Computed values

r2SCAN+rVV10 run on low-cristobalite SiO2(101) with 4.9 single silanol groups per square nanometre, reaction O-La(iPrCp)2* + O3 → O-La(iPrCp)(iPrCpO3)* (oxidant's insertion; following O-H* + La(iPrCp)3 → O-La(iPrCp)2* + iPrCpH; the grafted La is bonded to two O and two OH of the surface), periodic surface cell, 1.63 nm² (remark: an electron probably moves on adsorption; the reference surface relaxed to a lower form; the surface has already gained unpaired spins) finished: zero-point correction to the activation barrier (from the adsorbed state) = 0.00 eV, zero-point correction to the adsorption energy before reaction = 0.03 eV